First-principles data

[DFT (r2SCAN)] CuScAlO4 (P2/c): theoretical density = 4.42 g/cm³, cohesive energy of the solid = 6.00 eV per atom
[DFT (r2SCAN)] Cs2CuInCl6(211) slab (Fm-3m): surface formation energy = 0.20 J m⁻²
[r2SCAN+rVV10] Fe3CrC2O4F12 (Cm): theoretical density = 3.21 g/cm³, energy above the lowest-energy combination of other phases = 42 meV atom⁻¹, cohesive energy of the solid = 4.89 eV per atom
[r2SCAN+U] BaTi8O16 (C2/c): calculated band-gap energy = 0.63 eV